First-principles data

## pyrochlore lanthanum stannate
time-dependent r²SCAN results
energy of the dominant peak in the electron energy-loss spectrum from time-dependent DFT: 30.4 eV